CaCrLaO6V in Pc, #7; r²SCAN; K0 192 GPa
Ba5Ir6O18 in Im-3, #204; r²SCAN; K0 119 GPa
AlGa2Te3 in C2/m, #12; r²SCAN+rVV10; K0 23 GPa
K3Cu(CN)4 in R3c; r²SCAN+rVV10; K0 22 GPa
Co2Si3 in P63/mmc, #194; r²SCAN; K0 188 GPa
Mg2S4SeZn3 in I-4m2, #119; r²SCAN+rVV10; K0 70 GPa
Ca5Sb3 in P63/mcm, #193; r²SCAN; K0 39 GPa
Bi2FeNaO6 in R3, #146; r²SCAN+U; K0 109 GPa
AlAs4In3 in P-43m, #215; r²SCAN+rVV10; K0 64 GPa
Sc2Hf3N4 in C2/m; r²SCAN; K0 204 GPa
ReTa2 in P-3m1, #164; r²SCAN; K0 259 GPa
K5Na3Nb3O24Ta5 in P1, #1; r²SCAN; K0 165 GPa
MnCo2Al4 in I4/mmm; r²SCAN; K0 129 GPa
LiMo2O4 in Imma, #74; r²SCAN+U; K0 91 GPa
cobalt manganite (CoMn2O4) in I41/amd, #141; r²SCAN; K0 154 GPa
maleevite (B2BaO8Si2); r²SCAN; K0 76 GPa
AgVOF4 in P21/c; r²SCAN+rVV10; K0 36 GPa
Zr2MoIn in Fm-3m; r²SCAN; K0 134 GPa
Ba4SSe3 in I4/mmm, #139; r²SCAN+rVV10; K0 42 GPa
Ti3VC2Sb2 in P3m1; r²SCAN; K0 153 GPa
Mg2ZnSeS2 in Cmc21; r²SCAN; K0 61 GPa
Co2La3Sn7 in Cmmm, #65; r²SCAN+rVV10; K0 74 GPa
CaCeF8Li2 in I-4, #82; r²SCAN+rVV10; K0 77 GPa
BaN2Si in Cmce, #64; r²SCAN+rVV10; K0 109 GPa
Ba2CuGa in R3m, #160; LDA; K0 15 GPa
BFeSi in Cmcm, #63; r²SCAN; K0 165 GPa
Mg3MnTe4 in P-4m2, #115; r²SCAN+rVV10; K0 40 GPa
Ag2Ba2Sn in C2/c, #15; r²SCAN; K0 37 GPa
CdMg2S2Se in P3m1, #156; r²SCAN+rVV10; K0 78 GPa
C3Mo2Ta2 in C2/m, #12; r²SCAN; K0 248 GPa
Mo5B3 in I4/mcm; r²SCAN; K0 310 GPa
Tl2SiSe3 in P-1; r²SCAN+rVV10; K0 22 GPa